crystal  system  functional  remark  segregation energy from its most stable site in bulk Rh (negative if bound) (most stable site) [eV]
Cu impurity at the fcc Rh Σ9 (114)[1-10] symmetric tilt GB  boundary loaded with 0.82 solute atoms per nm²  DFT-PBEsol  the same calculation in r2SCAN missed its lab check  -0.26